Computed values

crystal  space group  case  functional  surface energy per unit area [J m-2]  measured
hexagonal MoGe(10-10)  P6/mmm  15.6 Å thick film  GGA-PBE  1.71  -
dhcp potassium(10-10)  P63/mmc  8.2 Å thick film  PET-OMAD-S (machine-learned potential)  0.07  K (Im-3m): mean surface energy 0.12 J/m²